First-principles data

According to r²SCAN, an O atom (bonded to 4 In; 2.98 Å from the defect) at an O vacancy holding two H (charge +2; as one H on metal and a hydroxyl; the missing O was bonded to 2 In and 1 Zn; nearest metals Zn at 1.9 Å, In at 2.3 Å, In at 2.5 Å, Zn at 2.7 Å and In at 3.4 Å) in non-crystalline In-Zn oxide of metal composition In:Zn = 5:1 (remark: not checked against measurements; a learned potential made the glass; without the cell's charged background, about 0.2 eV higher per unit of positive charge; with the core hole its sign may differ) has an initial-state O 1s binding-energy shift (relative to its element's mean in the defect-free film) of 0.16 eV and an initial-state O 1s binding-energy shift (relative to the same atom without the defect) of -0.08 eV. At the CCSD(T)//ωB97X-D3(BJ) level, the gas-phase dissociation Pt(CO)2(CNMe) → Pt(CO)2 + CNMe (CNMe: methyl isocyanide) (remark: not checked against measurements) shows a bond dissociation energy at 0 K of 1.06 eV. At the r2SCAN+rVV10 + transition-state theory with a kT/h prefactor level, a regular In-O bond near the interface of Al2O3 on cation-terminated In0.5Ga0.5As(001) (0.5 Å into the amorphous Al2O3 from interface 1, the upper cation-terminated (001) face of In0.5Ga0.5As against Al2O3, total charge 0, reaction: In-O + H2O → In-OH + H-O) (remark: one path at one site in one model; the products have a lower arrangement; not checked against measurements) shows a log10 of the zero-point-corrected reverse rate per second (at 125 °C) of 4.4 and a log10 of the zero-point-corrected reverse rate per second (at 400 °C) of 8.1. At the r2SCAN+rVV10 on r2SCAN geometries level, brittle cleavage along a (111) sheet of Mn solutes occupying Cu lattice sites in Cu (Fm-3m) (Mn coverage 9.04 atoms nm⁻² or 1 per 2 primitive 1×1 cells, no net cell charge, cleavage through a 2.06 Å interlayer gap) (remark: the same calculation in r2SCAN missed its lab check) shows a change in the relaxed work of separation per Mn atom (its segregation energy from the crystal to the new surface, negative if it embrittles) of -0.06 eV and a relative change in the relaxed work of separation (from the pure crystal's) of -2.3 %. According to r²SCAN, an O atom (of a hydroxyl; neighbours Ga at 1.90 Å (which has 5 O), Zn at 2.02 Å (4 O); H at 0.973 Å; 0.97 Å from the defect) at interstitial H (charge +1; as a hydroxyl; nearest metals Ga at 2.4 Å, Ga at 2.4 Å, Zn at 2.5 Å, Zn at 2.6 Å and Zn at 2.9 Å) in non-crystalline Ga-Zn oxide of metal composition Ga:Zn = 1:1 (remark: not checked against measurements; a learned potential made the glass; without the cell's charged background, about 0.2 eV higher per unit of positive charge; with the core hole its sign may differ) has an initial-state O 1s binding-energy shift (relative to its element's mean in the defect-free film) of 0.48 eV and an initial-state O 1s binding-energy shift (relative to the same atom without the defect) of 1.32 eV. At the ωB97M-V//ωB97X-D3(BJ) level, gaseous SbMe2(NEtMe) (name: (ethylmethylamido)dimethylantimony) shows a N 2p share of the orbital emptied by vertical ionization of 70 %, a C 2p share of the orbital emptied by vertical ionization of 12 %, a H 1s share of the orbital emptied by vertical ionization of 11 % and a root-mean-square radius of the orbital emptied by vertical ionization of 1.7 Å. According to DD-r2SCAN, a H–vacancy defect pair (H_i–V_Si) in 4H-SiC (hexagonal Si site, spin moment 2 μB in charge state -1 and 1 μB in charge state -2, metastable in charge state -2) (remark: the spin is unsure; such values missed their lab check) has an emission width at 0 K (electron capture at charge -1) of 0.43 eV and an emission width at 0 K (hole capture at charge -2) of 0.38 eV. At the HSE06 level, a vacancy–P defect pair (VGe–PGe) in alpha-quartz GeO2 (P3_121) (energetically preferred configuration in each charge state) (remark: depends on the cell's size; not checked against measurements) shows a change in formation energy at a hydrostatic volume change of -1.5% (charge -1, Fermi level at the valence band top) of -140 meV, a change in formation energy at a hydrostatic volume change of +1.5% (charge -1, Fermi level at the valence band top) of 137 meV, a change in formation energy at -2% biaxial strain in the (001) plane (charge -1, Fermi level at the valence band top) of -394 meV, a change in formation energy at +2% biaxial strain in the (001) plane (charge -1, Fermi level at the valence band top) of 362 meV, a change in formation energy at -1% strain under uniaxial stress along [100] in the most favourable orientation (charge -1, Fermi level at the valence band top) of -169 meV and a change in formation energy at +1% strain under uniaxial stress along [100] in the most favourable orientation (charge -1, Fermi level at the valence band top) of -50 meV. At the LAK on r2SCAN geometries level, an O atom (bonded to 2 In and 1 Ga; 2.97 Å from the defect) at an O vacancy (charge 0; the missing O was bonded to 3 In and 1 Zn; nearest metals In at 1.9 Å, In at 2.2 Å, Zn at 2.5 Å, In at 2.6 Å and Ga at 3.2 Å) in amorphous In-Ga-Zn oxide (In:Ga:Zn = 4:1:1) (remark: such values missed their lab check; a learned potential made the glass) shows a quadrupole coupling C_Q of ¹⁷O of 3.55 MHz. According to r2SCAN molecular dynamics, one impact of a neutral 35 eV Ar atom on (100) face of Si0.5Ge0.5 with a dimer reconstruction of 2×1 periodicity and one chemisorbed chlorine per dimer atom (incident along the surface normal, impact point 0.1 Å from the centre of the widest gap among the topmost atoms, path 1.85 Å from Ge at 1.2 Å below the top and 0.23 Å from Ge at 2.5 Å below the top, substrate at 0 K, depths relative to the highest host atom, positive downward) (remark: one trajectory, not a mean) has a gain in potential energy (at 234.2 fs) of 12.51 eV, a gain in potential energy (at 276.2 fs) of 10.94 eV and a gain in potential energy (at 360.2 fs) of 10.05 eV. According to PBEsol ΔSCF on HSE06 geometries, a Ga atom (bonded to 1 F at 1.78 Å and 3 N at 1.93 to 1.95 Å; bonded to the added F; 0.8 Å into the GaN from the interface at the Ga face (0001) of GaN) at a Ga dangling bond (backed by three N) with added F (charge 0; at the interface at the Ga face (0001) of GaN) in a stack of SiO2/GaN (polar faces) (remark: atoms' shifts narrowly missed their lab check; one small model of the interface) has a core-level Ga 2p binding-energy shift (relative to the mean line inside the GaN without the defect) of -0.03 eV, an initial-state part of the Ga 2p shift (relative to the mean line inside the GaN without the defect) of -0.40 eV and a final-state (screening) part of the Ga 2p shift (relative to the mean line inside the GaN without the defect) of 0.37 eV. According to HSE06 on r2SCAN geometries, an In atom (bonded to 6 O; 3.80 Å from the defect) at an O vacancy (charge 0; the missing O was bonded to 3 Ga; nearest metals Ga at 1.5 Å, Ga at 2.0 Å, Ga at 2.1 Å, In at 3.5 Å and Ga at 3.7 Å) in amorphous In-Ga oxide (In:Ga = 1:5) (remark: such values missed their lab check, which had only other elements; a learned potential made the glass) has a quadrupole coupling C_Q of ¹¹⁵In of 265 MHz.